We ran PET-OMat-S (machine-learned potential) on Ta4HfW5 (P4/mmm) (remark: without LO-TO splitting) and found that its ω_max(Γ) is 185 1/cm.

We ran HSE06 on Ti₃Ru₂Al (P4/mmm, #123) (remark: without LO-TO splitting) and found that its ω_max(Γ) is 372 1/cm.

When silicon (C2/m, #12) is calculated with PET-MAD-S 1.6 (machine-learned potential) (remark: without LO-TO splitting), the ω_max(Γ) is 535 1/cm. Experimentally, Si (diamond, Fd-3m) has a highest zone-centre phonon of 519 cm⁻¹ (Raman spectroscopy).

When CuNi7Sn8 (P-3m1) is calculated with SevenNet-0 (machine-learned potential) (remark: without LO-TO splitting), the ω_max(Γ) is 223 1/cm.

When TaCo3Al2 (P4/mmm) is calculated with MACE-MPA-0 (machine-learned potential) (remark: without LO-TO splitting), the ω_max(Γ) is 341 1/cm.

When TaRuCo₂ (P4/mmm, #123) (-1.2% uniaxial strain along [100]) is calculated with BEEF-vdW (remark: without LO-TO splitting), the ω_max(Γ) is 238 1/cm.

When Ta₂PdSb₃ (P4̄m2, #115) is calculated with PET-OMat-S (machine-learned potential) (remark: without LO-TO splitting), the ω_max(Γ) is 196 1/cm.

We ran PBEsol on BaLaPt (P4/nmm) (remark: without LO-TO splitting) and found that its ω_max(Γ) is 130 1/cm.

We ran SevenNet-0 (machine-learned potential) on MgTiAu₄ (Cmmm, #65) (remark: without LO-TO splitting) and found that its ω_max(Γ) is 227 1/cm.

We ran LDA on a sheet of CdSnSeTe (+2% biaxial strain in its plane) (remark: doubtful: the smearing may have much effect on the result; without LO-TO splitting) and found that its ω_max(Γ) is 184 1/cm.

When V5S2 (I4/mmm) is calculated with rVV10 (remark: without LO-TO splitting), the ω_max(Γ) is 355 1/cm.

When strontium chloride (Pnnm, #58) (on the lattice of CaCl2) is calculated with PBEsol (remark: without LO-TO splitting), the ω_max(Γ) is 260 1/cm.

We ran r2SCAN on Ga₂AlAs₃ (I4̄m2, #119) (-2.4% biaxial strain in the (001) plane) (remark: without LO-TO splitting) and found that its ω_max(Γ) is 397 1/cm.

When W₅CoRu₅Pt (Imm2, #44) is calculated with SevenNet-l3i5 (machine-learned potential) (remark: without LO-TO splitting), the ω_max(Γ) is 197 1/cm.

When Li₂MgCl₄ (Cmmm, #65) is calculated with PBEsol (remark: without LO-TO splitting), the ω_max(Γ) is 381 1/cm.

We ran PBEsol on Tl₄CdHgSi₂Se₈ (P4̄2m, #111) (remark: without LO-TO splitting) and found that its ω_max(Γ) is 394 1/cm.

We ran SevenNet-l3i5 (machine-learned potential) on Mo4Cr3WMn4Ga4 (P-43m) (remark: without LO-TO splitting) and found that its ω_max(Γ) is 279 1/cm.

When BaPbSnBiO₆ (F4̄3m, #216) is calculated with MACE-MPA-0 (machine-learned potential) (remark: without LO-TO splitting), the ω_max(Γ) is 664 1/cm.

We ran PET-MAD-S 1.6+D3(BJ) (machine-learned potential) on InGa4P4Sb (Imm2) (remark: without LO-TO splitting) and found that its ω_max(Γ) is 382 1/cm.

When CaCoPtSi₂ (I4̄m2, #119) is calculated with PBEsol (remark: without LO-TO splitting), the ω_max(Γ) is 410 1/cm.

When KrF₃ (P2₁/c, #14) is calculated with HSE06+D3(BJ) (remark: without LO-TO splitting), the ω_max(Γ) is 613 1/cm.

We ran SevenNet-0 (machine-learned potential) on ScCu₅Au₄ (C2/m, #12) (remark: without LO-TO splitting) and found that its ω_max(Γ) is 203 1/cm.

When SnAsO₄F (C2/m, #12) is calculated with SevenNet-0 (machine-learned potential) (remark: without LO-TO splitting), the ω_max(Γ) is 903 1/cm.

When Co₅Cu₂ (Immm, #71) is calculated with PET-OMat-S (machine-learned potential) (remark: without LO-TO splitting), the ω_max(Γ) is 266 1/cm.